formula, method, computed E_gap [eV]
cubic perovskite AgF3Zn, HSE, 3.9